First-principles data

- N2O (Pnma), at a pressure of 2 GPa: evGW0@PBEsol theoretical band gap 10.65 eV
- CuAuSn2Sb2 (P-4m2): DFT-HSE06 theoretical band gap 0.00 eV
- NiCu2Al4 (I4/mmm): DFT-PBEsol theoretical band gap 0.00 eV
- SnSi2Ge3N8 (Pm): r2SCAN+D3(BJ)-ATM theoretical band gap 2.74 eV
- SrH2S2 (P-3m1): CAM-B3LYP theoretical band gap 7.48 eV
- In4NAs3 (P3m1), at 3 GPa: AM05 theoretical band gap 0.00 eV
- H2AlCl5 (P1): DD-r2SCANH theoretical band gap 9.15 eV
- CsAlSeS (Ama2), +0.5% uniaxial strain along [001]: DFT-HSE06 theoretical band gap 3.90 eV